Compound	Case	Theory	Remark	Log10 of the rate constant of the reaction from the adsorbed state in s⁻¹ (250 °C)
a-SiO<sub>2</sub> (4.1 OH/nm²)	reaction Ru(dmbd)(CO)3 → Ru(dmbd)(CO)2* + CO (Ru(dmbd)(CO)3 = tricarbonyl(2,3-dimethylbutadiene)ruthenium) at a full inhibitor layer of acetic acid (bound by AcOH + OH* → C2H3O2* + H2O; 3.4 per nm²), less one molecule per cell,, 1.45 nm² cell, gas at 10 Pa	transition-state theory on optB88-vdW//r2SCAN+rVV10	not checked against measurements; one patch of a glass that a learned potential made; the slab has a lower form; with estimated vibrations	-3.2
amorphous Al2O3 with 7.2 OH per nm²	reaction O-[C4H12NSi]* + Ru(EtCp)2 → O-Ru(EtCp)* + [C4H12NSi]EtCp (Ru(EtCp)2 = bis(ethylcyclopentadienyl)ruthenium) at a full inhibitor layer of bis(dimethylamino)dimethylsilane (bound by SiMe2(NMe2)2 + H* → SiC4H12N* + C2H7N; 1.8 per nm²), 1.11 nm² cell, gas at 10 Pa	transition-state theory on ωB97M-V//r2SCAN+rVV10	not checked against measurements; from a constrained structure, not a true saddle; one patch of a glass that a learned potential made; the slab has a lower form; with estimated vibrations	-48.2
amorphous Si<sub>3</sub>N<sub>4</sub> with 4.3 NH<sub>2</sub> and 4.3 NH per 100 Å² of surface	reaction N-[C3H7Cl2Si]* + HfCp(NMe2)3 → N-Hf(C5H5)(NMe2)2* + [C3H7Cl2Si]NMe2 (HfCp(NMe2)3 = (cyclopentadienyl)tris(dimethylamido)hafnium) at a full inhibitor layer of trichloro(propyl)silane (bound by Si(nPr)Cl3 + H* → SiC3H7Cl2* + HCl; 2.6 per nm²), 1.16 nm² cell, gas at 10 Pa	transition-state theory on optB88-vdW//r2SCAN+rVV10	not checked against measurements; from a constrained structure, not a true saddle; its edge-sharing tetrahedra may be unusually reactive; one patch of a glass that a learned potential made; the slab has a lower form; with estimated vibrations	-58.9
a-HfO<sub>2</sub> (6.7 OH/nm²)	reaction OH* + BuSH → SBu* + H2O (BuSH = butanethiol), 1.19 nm² cell, gas at 10 Pa	transition-state theory on HSE06-D3(BJ)//r2SCAN+rVV10	r2SCAN+rVV10 missed its lab check on sticking probabilities; a lower path may exist; one patch of a glass that a learned potential made; with estimated vibrations	8.4